r2SCAN+rVV10 run on CdY5Te4 (space group No. 87), (001) surface finished: surface energy = 0.7 J/m²
r2SCAN+rVV10 run on Mg3CdS4 (space group Pmn21) finished: maximum thickness-extensional electromechanical coupling k_t² = 5.3 %, maximum longitudinal piezoelectric coefficient d33 = 11.8 pC/N, largest e33 over all crystal orientations = 0.57 C/m², largest thin-film transverse piezoelectric coefficient e31,f = 0.55 C/m², maximum piezoelectric voltage constant g33 = 160.6 mV m/N, (e31,f²/ε)_max = 4.5 GPa